Simulation summary

HSE06 run on wurtzite GaN (space group P63mc), Sc on Ga's site next to a vacancy of N, charge -1, spin 1, about Cs symmetry, nucleus: Ga with 3 N at 1.99 to 2.01 Å, 2.89 Å from the atom with the most spin, mean of 2 alike (remark: the ground state is unsure) finished: ⁶⁹Ga quadrupolar coupling constant CQ = -12.3 MHz, asymmetry parameter η = 0.67, atomic spin population (Voronoi partitioning) = 0.270 electrons, l = 0 projected spin population in the atom's PAW sphere = 0.074 electrons, integrated p spin density inside the atomic PAW sphere = 0.077 electrons, d-projected spin magnetization within the atom's PAW sphere = 0.012 electrons